According to PBE+D3(BJ), trigonal Sn₃TiSe₈ (space group P-3m1, trigonal) (-1% uniaxial strain along [1-100]) has a cell parameter a of 3.740 Å, a unit-cell edge length c of 23.96 Å, a volumetric mass density of 5.889 g/cm³, a mean nearest-neighbor separation of 2.674 Å, a shortest center-to-vertex distance in the Ti coordination polyhedron of 2.594 Å and a distance from Ti to its farthest first-shell neighbor of 2.606 Å.
At the DFT-PBEsol level, tetragonal Ni₂Co₃Mn₃N₂ (space group P-4m2, tetragonal) shows a cell parameter a of 3.676 Å, a unit-cell edge length c of 7.432 Å, a volumetric mass density of 8.051 g/cm³ and a mean nearest-neighbor separation of 1.988 Å.
According to DFT-PBEsol, tetragonal ordered GaP₀.₅Sb₀.₅ (space group P-4m2, tetragonal) (+1% biaxial strain in the (001) plane) has a cell parameter a of 4.119 Å, a unit-cell edge length c of 5.742 Å, a volumetric mass density of 4.980 g/cm³, a mean nearest-neighbor separation of 2.470 Å, a shortest center-to-vertex distance in the Ga coordination polyhedron of 2.427 Å and a distance from Ga to its farthest first-shell neighbor of 2.600 Å.
According to DFT-PBEsol, monoclinic ordered In₀.₅Al₀.₅GaS₃ (space group Cm, monoclinic) has a cell parameter a of 15.68 Å, a b of 3.678 Å, a unit-cell edge length c of 7.068 Å, a volumetric mass density of 3.943 g/cm³, a mean nearest-neighbor separation of 2.317 Å and a β angle of the conventional unit cell of 101.9 degrees.
At the DFT-PBE level, GeSiO4 (space group C2) (-1.2% uniaxial strain along [100]) shows a cell parameter a of 8.901 Å, a b of 5.112 Å, a unit-cell edge length c of 8.526 Å, a volumetric mass density of 2.820 g/cm³, a mean nearest-neighbor separation of 1.683 Å and a shortest center-to-vertex distance in the O coordination polyhedron of 1.624 Å.
At the DFT-PBE level, SrCaTi2O6 (space group Cmcm) (+2% biaxial strain in the (001) plane) shows a cell parameter a of 7.943 Å, a b of 7.954 Å, a unit-cell edge length c of 7.707 Å, a volumetric mass density of 4.358 g/cm³, a mean nearest-neighbor separation of 2.098 Å and a shortest center-to-vertex distance in the O coordination polyhedron of 1.957 Å.
At the DFT-PBEsol level, tetragonal Cu₂AgAu (space group P4/mmm, tetragonal) shows a cell parameter a of 3.974 Å, a unit-cell edge length c of 3.575 Å, a volumetric mass density of 12.71 g/cm³ and a mean nearest-neighbor separation of 2.673 Å.
At the DFT-PBEsol level, EuGaAl3 (space group I-4m2) (-1% biaxial strain in the (001) plane) shows a cell parameter a of 4.269 Å, a unit-cell edge length c of 11.01 Å, a volumetric mass density of 5.010 g/cm³, a mean nearest-neighbor separation of 2.701 Å, a shortest center-to-vertex distance in the Al coordination polyhedron of 2.511 Å and a distance from Al to its farthest first-shell neighbor of 2.607 Å.